DFT results

compound	space group	case	theory	result
monoclinic TiGeSi	C2/c	(001) face, film 6.5 angstroms in thickness	DFT (PBE)	mean nearest-neighbour (NN) spacing 2.566 angstrom; film thickness (nucleus to nucleus) 4.761 angstrom; minimum nearest-neighbour distance 2.458 angstrom
orthorhombic PtCu4	Immm	(001) face, film 6.5 angstroms in thickness	DFT (PBEsol)	mean nearest-neighbour (NN) spacing 2.490 angstrom; film thickness (nucleus to nucleus) 5.102 angstrom; minimum nearest-neighbour distance 2.475 angstrom
orthorhombic WGeSi	Cmcm	(010) face, film 8.1 angstroms in thickness	DFT (PBE)	mean nearest-neighbour (NN) spacing 2.594 angstrom; film thickness (nucleus to nucleus) 7.198 angstrom; minimum nearest-neighbour distance 2.487 angstrom
orthorhombic Ge2SSe	Pmc21	two-dimensional crystal, 3L	rVV10	mean nearest-neighbour (NN) spacing 2.513 angstrom; height difference Δz between the highest and lowest atoms 13.64 angstrom; average spacing between neighboring layers 5.499 angstrom
tetragonal Sc3In2N5	I4/mmm	(110) face, film 4.5 angstroms in thickness	DFT (PBEsol)	mean nearest-neighbour (NN) spacing 2.170 angstrom; film thickness (nucleus to nucleus) 2.389 angstrom; minimum nearest-neighbour distance 2.096 angstrom
2H-TaS2	P63/mmc	sheet, 1 layer	PBE+D3(BJ)	mean nearest-neighbour (NN) spacing 2.474 angstrom; height difference Δz between the highest and lowest atoms 3.140 angstrom; lattice parameter along the a axis 3.311 angstrom
tetragonal AuZr2	I4/mmm	(001) face, film 5.7 angstroms in thickness	DFT (LDA)	mean nearest-neighbour (NN) spacing 2.883 angstrom; film thickness (nucleus to nucleus) 3.491 angstrom; minimum nearest-neighbour distance 2.883 angstrom
Si3CGe2	Imm2	(100) surface, 5.4 Å film	DFT (PBEsol)	mean nearest-neighbour (NN) spacing 2.058 angstrom; film thickness (nucleus to nucleus) 4.556 angstrom; minimum nearest-neighbour distance 1.803 angstrom
monoclinic GeSiN2O	P21	(100) face, film 19.3 angstroms in thickness	DFT (PBE)	mean nearest-neighbour (NN) spacing 1.699 angstrom; film thickness (nucleus to nucleus) 17.83 angstrom; minimum nearest-neighbour distance 1.611 angstrom
rhombohedral Hf2CN	R-3m	(11-20) face, film 6.4 angstroms in thickness	DFT (PBEsol)	mean nearest-neighbour (NN) spacing 2.131 angstrom; film thickness (nucleus to nucleus) 4.798 angstrom; minimum nearest-neighbour distance 2.116 angstrom
monoclinic In2Ga2SSe3	Cm	two-dimensional crystal, layer count 1	r2SCAN+D3(BJ)	mean nearest-neighbour (NN) spacing 2.509 angstrom; height difference Δz between the highest and lowest atoms 5.120 angstrom; lattice parameter along the a axis 3.841 angstrom; lattice parameter b 6.645 angstrom
TaN	-	(11-20) film, about 7 Å thick, with W for the outermost Ta	DFT (PBEsol)	mean nearest-neighbour (NN) spacing 2.123 angstrom; height difference Δz between the highest and lowest atoms 5.556 angstrom; substituent–host nearest-neighbor distance in the film 2.031 angstrom
orthorhombic Nb2AsP	Imm2	(010) face, film 6.8 angstroms in thickness	DFT (PBEsol)	mean nearest-neighbour (NN) spacing 2.494 angstrom; film thickness (nucleus to nucleus) 5.551 angstrom; minimum nearest-neighbour distance 2.451 angstrom
trigonal In2PAs	P3m1	(11-20) face, film 4.2 angstroms in thickness	DFT (PBEsol)	mean nearest-neighbour (NN) spacing 2.512 angstrom; film thickness (nucleus to nucleus) 2.783 angstrom; minimum nearest-neighbour distance 2.482 angstrom
tetragonal HfZrO4	I41/a	(110) face, film 3.6 angstroms in thickness	DFT (PBEsol)	mean nearest-neighbour (NN) spacing 1.981 angstrom; film thickness (nucleus to nucleus) 1.934 angstrom; minimum nearest-neighbour distance 1.971 angstrom
layered LiCoO2	R-3m	(11-20) face, film 4.3 angstroms in thickness	DFT (PBE)	mean nearest-neighbour (NN) spacing 1.886 angstrom; film thickness (nucleus to nucleus) 2.777 angstrom; minimum nearest-neighbour distance 1.810 angstrom
rock-salt TaC	-	(110) face, film 7.9 angstroms in thickness	DFT (PBEsol)	mean nearest-neighbour (NN) spacing 2.143 angstrom; film thickness (nucleus to nucleus) 6.314 angstrom; minimum nearest-neighbour distance 2.083 angstrom
tetragonal PbSn4Se5	I4/mmm	(100) face, film 6.3 angstroms in thickness	DFT (r2SCAN)	mean nearest-neighbour (NN) spacing 2.809 angstrom; film thickness (nucleus to nucleus) 4.201 angstrom; minimum nearest-neighbour distance 2.663 angstrom
monoclinic Ge3Si2C	Cm	(010) face, film 3.6 angstroms in thickness	DFT (PBEsol)	mean nearest-neighbour (NN) spacing 2.014 angstrom; film thickness (nucleus to nucleus) 2.973 angstrom; minimum nearest-neighbour distance 1.794 angstrom
rhombohedral BiSbSTe2	R3m	two-dimensional crystal, layer count 1	PBE+D3(BJ)	mean nearest-neighbour (NN) spacing 2.925 angstrom; height difference Δz between the highest and lowest atoms 7.251 angstrom; lattice parameter along the a axis 4.169 angstrom
SnPtS4	P2/m	sheet, 3 layers	PBE+D3(BJ)	mean nearest-neighbour (NN) spacing 2.427 angstrom; height difference Δz between the highest and lowest atoms 13.50 angstrom; average spacing between neighboring layers 5.342 angstrom
cubic PdPt3	Pm-3m	(111) face, film 4.6 angstroms in thickness	DFT (PBE)	mean nearest-neighbour (NN) spacing 2.768 angstrom; film thickness (nucleus to nucleus) 2.584 angstrom; minimum nearest-neighbour distance 2.755 angstrom
trigonal GaAlNP	P3m1	(11-20) face, film 3.5 angstroms in thickness	DFT (LDA)	mean nearest-neighbour (NN) spacing 1.964 angstrom; film thickness (nucleus to nucleus) 2.747 angstrom; minimum nearest-neighbour distance 1.766 angstrom
orthorhombic TiSiO4	Pmc21	(010) face, film 15.3 angstroms in thickness	DFT (r2SCAN)	mean nearest-neighbour (NN) spacing 1.653 angstrom; film thickness (nucleus to nucleus) 14.52 angstrom; minimum nearest-neighbour distance 1.613 angstrom
MnNiTe2	P-3m1	(10-10) surface, 13.9 Å film	DFT (PBEsol)	mean nearest-neighbour (NN) spacing 2.611 angstrom; film thickness (nucleus to nucleus) 12.64 angstrom; minimum nearest-neighbour distance 2.548 angstrom
Hf2Zr2Se4Te3S	-	two-dimensional crystal	DFT (PBEsol)	mean nearest-neighbour (NN) spacing 2.664 angstrom; height difference Δz between the highest and lowest atoms 3.433 angstrom; lattice parameter along the a axis 7.517 angstrom; lattice parameter b 13.04 angstrom; average distance between Hf and its 6 nearest neighbours 2.705 angstrom; average distance between Zr and its 6 nearest neighbours 2.751 angstrom
rhombohedral ScAlO3	R-3	(11-20) face, film 5.0 angstroms in thickness	DFT (r2SCAN)	mean nearest-neighbour (NN) spacing 1.864 angstrom; film thickness (nucleus to nucleus) 4.232 angstrom; minimum nearest-neighbour distance 1.777 angstrom
InSb	-	(110) face, film 7.0 angstroms in thickness	DFT (PBE)	mean nearest-neighbour (NN) spacing 2.867 angstrom; film thickness (nucleus to nucleus) 5.229 angstrom; minimum nearest-neighbour distance 2.855 angstrom
Ta2WMo3	Amm2	(010) surface, 6.9 Å film	DFT (PBE)	mean nearest-neighbour (NN) spacing 2.731 angstrom; film thickness (nucleus to nucleus) 4.695 angstrom; minimum nearest-neighbour distance 2.700 angstrom
monoclinic TaAs2	C2/m	(100) face, film 4.1 angstroms in thickness	DFT (PBEsol)	mean nearest-neighbour (NN) spacing 2.590 angstrom; film thickness (nucleus to nucleus) 3.323 angstrom; minimum nearest-neighbour distance 2.540 angstrom
hexagonal Sb2InP3	P-6m2	(11-20) face, film 6.9 angstroms in thickness	DFT (PBEsol)	mean nearest-neighbour (NN) spacing 2.501 angstrom; film thickness (nucleus to nucleus) 4.655 angstrom; minimum nearest-neighbour distance 2.304 angstrom
Zn3SeTe2	P3m1	(11-20) surface, 8.5 Å film	DFT (r2SCAN)	mean nearest-neighbour (NN) spacing 2.505 angstrom; film thickness (nucleus to nucleus) 6.984 angstrom; minimum nearest-neighbour distance 2.385 angstrom